First-principles data

We ran HSE06 hybrid DFT on interstitial O near the orthorhombic Hf0.5Zr0.5O2(100)/amorphous Al2O3 interface (0.6 Å into the orthorhombic Hf0.5Zr0.5O2 from interface 1, bonded to 1 Al + 1 Hf + 1 O + 1 Zr at charge +2, bonded to 1 Al + 1 Hf + 1 Zr at charge -2) (remark: one site in one model; a metastable level; the defect moves or rebonds away from this site; this method missed its lab check; includes rebonding) and found that its vertical charge transition level (-1 → 0, at the charge--1 geometry) above the valence band edge of orthorhombic Hf0.5Zr0.5O2 is 0.35 eV, its reorganization energy in the final charge state, q = -1 → 0 is 2.50 eV and its mass-weighted displacement ΔQ between charge states 0 and -1 is 19.8 amu^½ Å.